Computed values

According to MS0, a neutral Ru monovacancy (VRu) in RuCo₂Cu [P4/mmm] (32 atoms per supercell, pure elements as reference) (remark: doubtful: it includes the strain energy of another functional's geometry) has a defect formation energy of 1.93 eV.
According to GGA-PBEsol, Mg₂ZrPt₉ [P4/mmm] has a density of states within about 0.4 eV of the Fermi level of 0.678 states/eV per atom.